Simulation summary

With MACE-MPA-0+D3(BJ) (machine-learned potential), we obtain for CsRbPb2Cl6 (P4/mmm) a mean atomic volume of 36.4 Å³ per atom.